Computed values

SrZnGe2 (Cmcm) | r²SCAN+rVV10 | magnetization M: 0.0 μ_B/atom
PbNi7C32O32 (P1) | r²SCAN+rVV10 | magnetization M: 0.0 μ_B/atom
MgGeF6 (R-3, no. 148) | r²SCAN | magnetization M: 0.0 μ_B/atom
CsKSnS3 (C2/m) | r²SCAN | magnetization M: 0.0 μ_B/atom
GaAu8 (Immm, no. 71) | r²SCAN | magnetization M: 0.0 μ_B/atom
Bi2TlCa3 (Immm, no. 71) | r²SCAN+rVV10 | magnetization M: 0.0 μ_B/atom
IrAgS2 (R-3m, no. 166) | r²SCANh | magnetization M: 0.0 μ_B/atom
Ti2Sc2O7 (I-4, no. 82) | r²SCAN+rVV10 | magnetization M: 0.0 μ_B/atom
S2I2O11 (P21/c, no. 14) | r²SCAN+rVV10 | magnetization M: 0.0 μ_B/atom
Bi24NbSb7S48 (P1) | r²SCAN+rVV10 (remark: the magnetic order is undecided) | magnetization M: 0.0 μ_B/atom
Sn5GaNiY2 (Amm2, no. 38) | GGA-PBEsol | magnetization M: 0.0 μ_B/atom
InNaBr4 (P212121, no. 19) | r²SCAN+rVV10 | magnetization M: 0.0 μ_B/atom
PtTh4Te4 (C2/m) | r²SCAN | magnetization M: 0.0 μ_B/atom
wurtzite-derived TiZnN2 | r²SCANh | magnetization M: 0.0 μ_B/atom
SrPdGa3 (Cmcm) | DFT-LDA | magnetization M: 0.0 μ_B/atom
Pb4PdRh (I422, no. 97) | GGA-PBEsol | magnetization M: 0.0 μ_B/atom
Ga8CoSm2 (P4/mmm, no. 123) | r²SCAN (remark: 4f moments left out) | magnetization M: 0.0 μ_B/atom
NbIn12Sb3O28 (C2/m, no. 12) | HSE | magnetization M: 0.0 μ_B/atom
LaBi3Fe4O12 (Pm) | r²SCAN+U | magnetization M: 0.0 μ_B/atom
Hf16Sc7SrN16 (Fmmm, no. 69) | r²SCAN | magnetization M: 0.0 μ_B/atom
ZrNbO4F (Cc) | r²SCAN | magnetization M: 0.0 μ_B/atom
SrPb15Se16 (Im-3m) | r²SCAN+rVV10 | magnetization M: 0.0 μ_B/atom
Al2InN3 (Cmc21, no. 36) | HSE | magnetization M: 0.0 μ_B/atom
Ta3Te (P4/nmm) | rev-vdW-DF2 | magnetization M: 0.0 μ_B/atom